DFT results

When the etch step (*Si)GeBr3 + HF(g) + H2O(g) → *SiH + GeBr3F(g) + H2O(g) (HF breaking the last Ge-Si back bond, with H2O as the proton's relay) on Si(111), with one H on each top Si atom (1.15 nm² cell) is calculated with r2SCAN+rVV10, the zero-point contribution to the activation barrier measured from the adsorbed reactant is -0.12 eV, the zero-point vibrational energy (ZPVE) contribution to the transition state energy relative to isolated reactants is 0.03 eV, the ZPE correction to the coadsorption energy of both molecules before reaction is 0.15 eV and the vibrational zero-point energy of the separated products relative to that of the separated reactants is 0.01 eV.
When the reaction SiH2Cl2(g) → SiH2Cl* + Cl* (dissociative adsorption; SiH2Cl goes to the Ge atom and Cl to the Si atom) at the two atoms of one dimer (bare Ge and bare Si) on otherwise H-covered Ge(001)-2×1 (2.56 nm² cell) is calculated with r2SCAN+rVV10, the ZPE contribution to the surface reaction barrier E_a, referenced to the adsorbed reactant is -0.01 eV, the zero-point vibrational energy (ZPVE) correction to the TS energy, relative to the separated reactants is 0.00 eV, the change in the pre-reaction adsorption energy on including ZPE is 0.01 eV and the zero-point vibrational energy (ZPVE) correction to the reaction energy of the product relative to the separated reactants is 0.02 eV.
We ran r2SCAN+rVV10 on the etch step (*O)3Si(CH3) + HF(g) → (*O)2SiF(CH3) + *OH (HF breaking the Si-O back bond) on α-cristobalite SiO2 cut along the (101) plane and hydroxylated to 4.9 Q³ Si–OH groups per nm² (A_cell = 1.63 nm²) and found that its zero-point contribution to the activation barrier measured from the adsorbed reactant is -0.04 eV, its zero-point vibrational energy (ZPVE) contribution to the transition state energy relative to isolated reactants is 0.04 eV, its ZPE(adsorbed reactant state) − ZPE(separated reactants) is 0.08 eV and its change in zero-point energy from the separated reactants to the product is 0.13 eV.